Simulation summary

SevenNet-l3i5 (machine-learned potential) gives TaNb5Mo6Al4 in C2, no. 5 (remark: without LO-TO splitting) a highest zone-center phonon frequency of 328 cm⁻¹.
GGA-PBEsol gives an ultrathin sheet of MoSSe (remark: without LO-TO splitting) a highest zone-center phonon frequency of 439 cm⁻¹.
WC gives SiSn in Pmma (-3% uniaxial strain along [010]) (remark: without LO-TO splitting) a highest zone-center phonon frequency of 411 cm⁻¹.
GGA-PBEsol predicts that SrBiSbO6 in P312, no. 149 (at 20 GPa) (remark: without LO-TO splitting) has a highest zone-center phonon frequency of 716 cm⁻¹.
rVV10 predicts that InBN2 in P-3m1, no. 164 (remark: without LO-TO splitting) has a highest zone-center phonon frequency of 1048 cm⁻¹.
GFN1-xTB (tight binding) predicts that TiN (titanium(III) nitride) (+1% uniaxial strain along [001]) (remark: without LO-TO splitting) has a highest zone-center phonon frequency of 290 cm⁻¹.
GGA-PBEsol gives tetragonal titanium(II) hydride (remark: without LO-TO splitting) a highest zone-center phonon frequency of 1374 cm⁻¹.
AM05 predicts that AlRh2 in I4/mmm, no. 139 (remark: without LO-TO splitting) has a highest zone-center phonon frequency of 356 cm⁻¹.
PET-MAD-S 1.6 (machine-learned potential) gives Ta6CN2 in P312, no. 149 (remark: without LO-TO splitting) a highest zone-center phonon frequency of 647 cm⁻¹.
DFT-LDA gives IrCoAl2 in Fm-3m, no. 225 (remark: without LO-TO splitting) a highest zone-center phonon frequency of 366 cm⁻¹.
r²SCAN predicts that YScAlN3 in P3m1, no. 156 (remark: without LO-TO splitting) has a highest zone-center phonon frequency of 681 cm⁻¹.
GGA-PBEsol predicts that Zn2SeTe in P3m1 (remark: without LO-TO splitting) has a highest zone-center phonon frequency of 212 cm⁻¹.